DFT results

We ran DFT-HSE06 on a Si substitutional on O (4-fold site) in tetragonal Zr3GeO8 in I-42m (1 in 16) and found that its unit cell dimension a is 5.235 Å, its c-axis lattice parameter is 10.34 Å, its mean separation between the doped site and its nearest neighbour (NN) is 1.763 Å and its atomic volume change ΔΩ/Ω0 is 7.109 %.